[phonons alone in r2SCAN, at 300 K] Sc₂CuN in P4/nmm, spin-orbit: if heavy: ρph(300 K) from r2SCAN with any SOC correction = 21.65 micro-ohm cm, electron MFP at 300 K (r²SCAN, incl. SOC correction if any) = 10.4 nm
[r2SCAN+rVV10] Ho4Sb3 in I-43d, (211) surface: specific surface energy = 1.26 J/m2
[r2SCAN, with independent particles] Rh₁₂Ag₃In₁₄ in P3̄m1: optical constant k of the film at 193 nm = 1.95, index of refraction of the film at 193 nm = 2.08, absorber thickness for OD = 3 at λ = 193 nm = 54 nm
[anisotropic Eliashberg theory in r2SCAN] YPd₂Sn in Fm3̄m: superconducting transition temperature from anisotropic Eliashberg theory with the r2SCAN functional = 6.4 K; vs measured: superconducting temperature 4.92 K (D0_3 (BiF3 type))